Computed values

Formula  Case  Method  Remark  Quadrupole coupling C_Q of ¹⁷O [MHz]
amorphous InGaZnO₄ (a-InGaZnO₄)  O atom (bonded to 1 Ga and 2 Zn; to 1 In, 1 Ga and 1 Zn without the defect; 1.90 Å from the defect) at interstitial H (charge -1; as a hydroxyl; nearest metals Ga at 2.4 Å, Zn at 2.6 Å, In at 2.8 Å, Ga at 3.1 Å and Zn at 3.3 Å)  LAK on r2SCAN geometries  such values missed their lab check; a learned potential made the glass; metals trap two of the electrons, and in HSE06 such forms are almost never as stable as charge +1; includes a lasting rearrangement of the glass  3.64
amorphous In-Ga-Zn oxide (In:Ga:Zn = 10:1:1)  O atom (bonded to 4 In; 3.11 Å from the defect) at an O vacancy holding one H (charge +1; as H on metal; the missing O was bonded to 4 In; nearest metals In at 2.0 Å, In at 2.3 Å, In at 2.6 Å, In at 2.7 Å and Ga at 3.4 Å)  LAK on r2SCAN geometries  such values missed their lab check; a learned potential made the glass  3.11
amorphous In-Ga-Zn oxide (In:Ga:Zn = 1:3:6)  O atom (bonded to 2 Ga and 1 Zn; 3.46 Å from the defect) at an O vacancy holding two H (charge +2; as one H on metal and a hydroxyl; the missing O was bonded to 1 Ga and 3 Zn; nearest metals Ga at 1.8 Å, Zn at 2.1 Å, Zn at 2.3 Å, Zn at 2.8 Å and Zn at 3.3 Å)  HSE06 on r2SCAN geometries  such values missed their lab check; a learned potential made the glass; the structure isn't a minimum in HSE06  5.71
non-crystalline In–Ga–Zn oxide with [In]:[Ga]:[Zn] = 1:3:2  O atom (bonded to 1 In and 2 Ga at 1.82 to 2.25 Å), no defects, quench #1  r2SCAN with semicore states  such values missed their lab check; a learned potential made the glass  4.87